Calculated properties

crystal, space group, case, method, remark, result
FeF3(01-12) at its fivefold site, -, "top Fe atom (originally bonded to 5 F) carrying 1 CH3 (the surface has 1 F fewer), 1.33 nm² slab cell", r2SCAN+rVV10, its electronic state is in doubt, Bader partial charge on the iron atom 1.95 e; sum of the Bader charges of the ligands 0.20 e; outward relaxation of the Fe atom 0.20 Å; length of the shortest bond between Fe and a surface atom 1.88 Å; no. of Fe-surface bonds left 5
HfSiO4 (hafnium silicate), "I4_1/amd, #141", Fe interstitial defect (Fe(i)), r²SCAN, -, Bader charge of the Fe atom in charge state +2 1.38 e; Bader charge of the Fe atom in charge state +1 0.93 e; Bader charge of the Fe atom in charge state 0 0.46 e; Bader charge of the Fe atom in charge state -1 0.06 e; Bader charge of the Fe atom in charge state -2 -0.49 e
clean (01-12) facet of α-Fe2O3, -, "top Fe atom (originally bonded to 5 O) carrying 3 HCOO (the surface has 3 H on its O atoms), 1.35 nm² slab cell", r2SCAN+rVV10, a state may be metastable, Bader partial charge on the iron atom 1.89 e; sum of the Bader charges of the ligands -2.11 e; outward relaxation of the Fe atom 1.20 Å; length of the shortest bond between Fe and a surface atom 1.94 Å; no. of Fe-surface bonds left 3